DFT results

| Compound | System | Method | Remark | Result |
|---|---|---|---|---|
| a-InGaZnO4 obtained at a quenching rate of 3 K ps⁻¹ | In atom (neighbours O at 2.03, 2.04, 2.13, 2.34 and 2.54 Å; nearest metal Zn at 3.28 Å; 2.59 Å from the defect) at an O vacancy (charge +1; the missing O was bonded to 1 In, 1 Ga and 2 Zn; nearest metals Ga at 1.8 Å, Zn at 2.1 Å, Zn at 2.5 Å, In at 2.6 Å and Ga at 3.5 Å) | DFT (r2SCAN) | a learned potential made the glass; it may ionize in a larger cell; this form is never the stable one in HSE06 | integrated s spin density within the atom's PAW sphere 0.004 electrons; p contribution to the atom's net spin in its projector augmented-wave (PAW) sphere 0.000 electrons; d spin density integrated over the atom's PAW sphere 0.001 electrons |
| dried amorphous SiO2, with strained, exposed Si and 1.4 free OH per nm² | S atom (bonded to H and C, and to Si of the surface) of intact adsorbed BuSH, coverage 0.69 per nm² | r2SCAN ΔSCF on r2SCAN+rVV10 geometries | its lab check passed, but had no case like this; one small patch, and a learned potential made the glass; the surface is metastable, as it has a lower form | S 2p3/2 core-electron binding energy (CEBE) from the adsorbate-free substrate's vacuum level on a scale anchored to one measured line 170.81 eV |